crystal, space group, system, method, remark, result
Nb in place of one Si atom in the top plane of the Si-terminated C54-TiSi2(111) surface, -, "axes a < b < c, Nb relaxes off the site", rev-vdW-DF2, the clean surface is partly reconstructed, perpendicular height of niobium measured from the outermost atoms of the clean surface 0.46 Å; off-center displacement of Nb 2.25 Å; closest niobium–titanium contact distance 2.49 Å; closest niobium–silicon contact distance 2.55 Å; q_Bader(Nb) 0.39 e; largest host-lattice atomic displacement u_max 0.49 Å
3C-carborundum, -, "interstitial Al (Al_i) diffusion, path: the lowest for long-range travel, charge +3", PBEsol, not checked against measurements, "lowest principal value of the migration dipole tensor, P_saddle − ⟨P_ground⟩ with the ground state averaged over its orientations (positive when it dilates the lattice) -6.8 eV; ΔP2 (ΔP1 ≤ ΔP2 ≤ ΔP3), principal values of the saddle-point elastic dipole minus the orientation-averaged ground-state dipole, positive = expansive 6.7 eV; largest eigenvalue of ΔPij = Pij(saddle) − ⟨Pij(ground state)⟩ averaged over orientations (positive for lattice expansion) 6.7 eV"
amorphous HfO2 with 6.7×10¹⁴ OH/cm², -, "reaction HfCp2Me2 → Hf(C5H5)2Me* + Me* (HfCp2Me2 = bis(cyclopentadienyl)dimethylhafnium), simulation cell cross-section 1.19 nm²", rev-vdW-DF2//r2SCAN+rVV10, not checked against measurements; one patch of a glass that a learned potential made, "reaction energy before product desorption, relative to the separated reactants -0.71 eV"
S at the coincidence interface of Ru(0001) with Al-terminated α-Al2O3(0001), -, "one solute per 0.76 nm² of interface, lattice-matched at 3:1 surface cells with a 30° twist, mismatch strain of -1.6% and -1.6% taken up by Al2O3", RPBE, "the same calculation in r2SCAN missed its lab check; an idealized interface, with no sites tried inside the Al2O3; the cell's two interfaces act on each other across the thin layer; a lower structure may exist", "Rice-Wang ΔW_sep per solute, solute retained on the cleaved Ru surface (< 0 embrittling) -2.86 eV"
"(Ca, Zr)-codoped Al0.75Sc0.25N in the rocksalt structure (2.08% and 2.08% of cation sites, respectively)", -, "stress-free, Al34Sc12ZrCaN48 SQS supercell, one configuration", PBEsol, the same calculation in r2SCAN+rVV10 missed its lab check, energy referenced to the wurtzite polymorph 83.2 meV per formula unit
gas-phase reaction MoBr → Mo + Br, -, -, a collision-limit estimate on PBE0-D3(BJ), not checked against measurements, common logarithm of an upper bound on the high-pressure-limit rate constant in s⁻¹ at 200 °C -20.0; common logarithm of an upper bound on the high-pressure-limit rate constant in s⁻¹ at 300 °C -14.0; common logarithm of an upper bound on the high-pressure-limit rate constant in s⁻¹ at 400 °C -9.8
gaseous BCl(OH), -, name: chloro(hydroxo)boron, ωB97M-V//ωB97X-D3(BJ), -, "B 2s character of the added electron's orbital in the dissociated anion 60 %; B 2p character of the added electron's orbital in the dissociated anion 24 %; Cl 3p character of the added electron's orbital in the dissociated anion 7 %; excess-electron MO character beyond the occupied free-atom AO shells in the dissociated anion 5 %; excess-electron orbital RMS radius, dissociated anion 1.7 Å"
amorphous Si3N4 with 4.3 NH2 and 4.3 NH per nm², -, "reaction N-H* + Ru(PhEt)(Et-chd) → N-Ru(Et-chd)(PhEt·H)* (Ru(PhEt)(Et-chd) = (1-ethyl-1,4-cyclohexadiene)(ethylbenzene)ruthenium), 1.16 nm² cell", ωB97M-V//r2SCAN+rVV10, r2SCAN+rVV10 missed its lab check on barriers; a lower path may exist; crowded by its periodic images; its edge-sharing tetrahedra may be unusually reactive; one patch of a glass that a learned potential made; the adsorbed and transition states count from slightly different forms of the surface; the reference surface relaxed to a lower form; the slab has a lower form, activation barrier from the adsorbed state 2.42 eV
non-crystalline InGaZnO4, -, "Ga atom (bonded to 4 O; 3.95 Å from the defect) at an O vacancy holding one H (charge +1; as H on metal; the missing O was bonded to 2 In, 1 Ga and 1 Zn; nearest metals Ga at 2.0 Å, In at 2.3 Å, Zn at 2.3 Å, In at 2.4 Å and Zn at 3.3 Å)", LAK on r2SCAN geometries, such values missed their lab check; a learned potential made the glass, C_Q(⁷¹Ga) -18.1 MHz
monoclinic ZrO2, P21/c, "interstitial O, charge -1, spin 1/2, about C1 symmetry, nucleus: O with 3 Zr at 2.05 to 2.16 Å, 2.52 Å from the atom with the most spin", r2SCAN on HSE06 geometries, "this charge is never the stable one; the sign means little, as η is near 1", eQV_zz/h at the ¹⁷O nucleus 0.71 MHz
an isolated pair of neutral Rb and Te atoms, -, "lowest electronic state found, relative to the separate atoms", scalar-relativistic PBE0, not checked against measurements, potential energy of interaction with the atoms 0.3 Å apart 11235.4 eV; potential energy of interaction with the atoms 0.35 Å apart 7698.6 eV; potential energy of interaction with the atoms 0.4 Å apart 5332.3 eV; potential energy of interaction with the atoms 0.45 Å apart 3784.4 eV; potential energy of interaction with the atoms 0.5 Å apart 2781.1 eV; potential energy of interaction with the atoms 0.6 Å apart 1614.7 eV
Rh2Si, Pnma, "vacant Rh site, Wyckoff 4c site of Rh, shortest interatomic distance 2.39 Å (to Si)", PBEsol + dilute-defect thermodynamics, not checked against measurements, effective defect formation energy in the stoichiometric compound at low temperature 1.56 eV
(3 OH + 1 H2O) per 4 top Ga atoms on GaN(0001), -, "butanethiol adsorbed, simulation cell cross-section 1.05 nm²", r2SCAN+rVV10, the polar slab has an unscreened field; the slab has a lower form, "adsorption-induced change in cell dipole moment, positive with the positive end outward -0.02 e Å; zero-point energy correction to the adsorption energy 0.04 eV; entropy change on adsorption (harmonic approximation, 250 °C, 1 bar) -176 J/(mol K)"
diamond cubic elemental silicon, -, "interstitial Pt (Pt_i) diffusion, path: the lowest for long-range travel, charge 0", HSE06, an unconfirmed saddle; the same calculation in r2SCAN missed its lab check, "lowest principal value of the migration dipole tensor, P_saddle − ⟨P_ground⟩ with the ground state averaged over its orientations (positive when it dilates the lattice) -5.1 eV; ΔP2 (ΔP1 ≤ ΔP2 ≤ ΔP3), principal values of the saddle-point elastic dipole minus the orientation-averaged ground-state dipole, positive = expansive -2.4 eV; largest eigenvalue of ΔPij = Pij(saddle) − ⟨Pij(ground state)⟩ averaged over orientations (positive for lattice expansion) -1.5 eV"
CrB-type strontium monosilicide, -, "structure optimized with r2SCAN, axes chosen so that b > a > c", LAK, -, ballistic conductance per unit area across the (111) plane 0.162 ×10¹⁵ S/m²
GaAl7N8, Cm, "P incorporated on the N sublattice, ordered alloy, Wyckoff position 2a, neighbors: 3 Al + 1 Ga, mean distance 1.91 Å, optimal growth conditions for incorporation on this site, element-referenced chemical potentials P: -0.78 eV, N: -1.03 eV", r2SCAN with HSE06 band edges, not checked against measurements, "defect formation energy ΔHD,q (q = +2, EF = EV) 2.65 eV; defect formation energy ΔHD,q (q = 0, EF = EV) 3.98 eV; defect formation energy ΔHD,q (q = -1, EF = EV) 9.52 eV; formation energy with the Fermi level at midgap 3.98 eV"
Hf(OtBu)4 adsorbed on amorphous Al2O3 with 7.2 OH per nm², -, "coverage 0.45 per nm², intact", r2SCAN+rVV10, "partly dissociated, with a bond stretched by over 18%; one small patch, and a learned potential made the glass; the surface is metastable, as it has a lower form; a bond of the surface opens", net QTAIM charge of the adsorbate -0.04 e; vacuum energy level shift on adsorption -0.41 eV
rhombohedral moly disulfide, -, "interstitial H, μi = μi(pure element) for every species", r2SCAN+rVV10 with HSE06 band edges, a lower state may be missing; not checked against measurements, "formation energy with the Fermi level at midgap 1.33 eV; energetically most favorable charge state, Fermi level halfway between VBM and CBM 1 e"
an isolated pair of neutral Ge and Hg atoms, -, "lowest electronic state found, head-on collision, by centre-of-mass energy", scalar-relativistic PBE0, not checked against measurements, distance of closest approach at 1000 eV 0.683 Å; distance of closest approach at 3000 eV 0.503 Å
decomposition of adsorbed IrCl(CO) to adsorbed IrCl and adsorbed CO on Al/Ir-terminated IrAl(110), -, -, r2SCAN+rVV10//rev-vdW-DF2, this method puts whole depositions too far uphill, reaction energy with each species adsorbed separately -0.02 eV
"gallium zinc oxide (amorphous, 2 Ga per 1 Zn)", -, "Ga atom (bonded to 4 O; 2.52 Å from the defect) at interstitial H (charge -1; as a hydroxyl; nearest metals Ga at 2.5 Å, Ga at 2.5 Å, Zn at 2.9 Å, Ga at 3.0 Å and Ga at 3.2 Å)", r2SCAN, "not checked against measurements; a learned potential made the glass; metals trap two of the electrons, and in HSE06 such forms are almost never as stable as charge +1; includes a lasting rearrangement of the glass; without the cell's charged background, about 0.2 eV higher per unit of positive charge; with the core hole its sign may differ", "Ga 1s binding energy shift in the initial-state approximation, relative to the Ga mean in the pristine film 0.04 eV; Ga 1s binding energy shift in the initial-state approximation, relative to the same atom without the defect 0.05 eV"
"AlMe2Cl adsorbed on Ge(100)-(2×1), with one OH and one H on each dimer, and every OH on the same side of the row", -, "non-dissociative adsorption, θ = 0.78 nm⁻²", RPA@PBEsol//r2SCAN+rVV10, "not checked against measurements; counts from the monomer, though the vapour can be largely dimers", adsorption energy (negative if bound) -1.73 eV
B at the (10-11)[1-210] symmetric tilt grain boundary in hcp Ru, -, segregant areal density 1.52 nm^-2, RPBE, the same calculation in r2SCAN missed its lab check, "E_seg at the most stable site (reference: most stable site in bulk Ru, negative = bound) -0.46 eV"
atomic Rh adsorbed on Rh(111) precovered with 3.0 PF3 per nm², -, cell cross-section 1.01 nm^2, r2SCAN+rVV10//rev-vdW-DF2, the same calculation in rev-vdW-DF2 missed its lab check on clean surfaces; the slab's lower magnetic state isn't used, formation energy with solid elemental Rh as reference 1.55 eV; change in adsorption energy relative to the clean surface (positive = weaker binding) -0.07 eV
"interstitial O in a stack of a-SiO2 between W(110) electrodes, O-enriched by 1.8 per nm²", -, "2.0 Å from the outermost atomic plane of the electrode at interface 2, 8.8×10¹³ cm⁻²", LAK, one site in one model, Bader electron transfer from the defect to the electrode -0.26; QTAIM atomic charge of O -1.49 e
gas-phase reaction NH2OH⁻ (weakly bound complex) → HONH⁻ + H, -, parent molecule: hydroxylamine, ωB97M-V//ωB97X-D3(BJ), not checked against measurements; the ion is at best metastable, dissociation energy (T = 0 K) 3.38 eV
Lu2Ni12P7, P-6, r2SCAN-optimized geometry, r2SCAN, -, average carrier speed at the Fermi level 2.09 ×10⁵ m/s
densified a-SiO2, -, one NH3 molecule, PBE0-D3(BJ) on r2SCAN+rVV10 geometries, "not checked against measurements; the glass is a bond-switching model; in some cells a lower path may be missing, or one of the path's saddles is unconfirmed, so the barrier may be too low", "median activation energy of permeability for 5 model cells (peak of the lowest-barrier path across the glass, gas-phase reference) 0.95 eV; median diffusion barrier over 5 cells (highest point on the lowest-barrier path through the glass, relative to the lowest-energy site) 1.55 eV"
"GaMe3 adsorbed on bare Si0.5Ge0.5(100), with buckled dimers (p(2×2))", -, "coverage 0.82 per nm², reacted: split into GaC2H6 (on Ge) and CH3 (on Si), 1 Ga-C bond opened", r2SCAN+rVV10, one random arrangement of the alloy, nonlocal correlation contribution to the adsorption energy (dispersion) -0.34 eV
non-crystalline Ga2O3, -, "H atom (neighbours Ga at 1.77 Å (which has 4 O); nearest O at 1.86 and 2.54 Å) at interstitial H (charge 0; as H on metal; nearest metals Ga at 1.8 Å, Ga at 2.3 Å, Ga at 2.7 Å, Ga at 3.0 Å and Ga at 3.0 Å)", r2SCAN, a learned potential made the glass; this form is never the stable one in HSE06, A_iso(¹H) 906 MHz; principal ¹H hyperfine coupling constant of least magnitude 898 MHz; ¹H hyperfine interaction along the principal axis of second-strongest coupling 906 MHz; largest-magnitude principal value of the ¹H hyperfine tensor 914 MHz
vapor-phase conversion of HfCl4 and BH3 into HfHCl3 and BH2Cl by exchange of ligands, -, -, ωB97X-D3(BJ), -, 298 K reaction entropy at 1 bar 27.7 J/(mol K); zero-point vibrational energy contribution to the heat of reaction 0.0 kJ/mol
Hf in place of one Ni atom 0.7 Å below the Ni-terminated δ-Ni2Si(100) surface, -, axes b < a < c, rev-vdW-DF2, -, perpendicular height of hafnium measured from the outermost atoms of the clean surface -0.42 Å; off-center displacement of Hf 0.66 Å; closest hafnium–nickel contact distance 2.41 Å; closest hafnium–silicon contact distance 2.72 Å; q_Bader(Hf) 1.42 e; largest host-lattice atomic displacement u_max 1.13 Å